First-principles data

Compound	Space group	System	Functional	Surface energy [J/m^2]
Hf6In2N	P-3m1	(0001) surface, 15.3 Å film	PET-OMAD-S (machine-learned potential)	1.73
monoclinic ordered Cd₀.₈Hg₀.₂Te	Cm, #8	(010)-oriented surface, thickness t = 9.2 Å	HSE	0.21
tetragonal MnCo₄Al₅	P4/mmm, #123	(110)-oriented surface, thickness t = 4.0 Å	PBEsol+SOC	2.41
B1 holmium monoantimonide	-	(110)-oriented surface, thickness t = 4.3 Å	GGA-PBEsol	0.64